orthorhombic EuPtAl2Ga [#42] by MACE-MPA-0 (machine-learned potential) -> enthalpy of mixing ΔH_mix from the I4mm end members EuPtGa3 and EuPtAl3 -53.77 meV/atom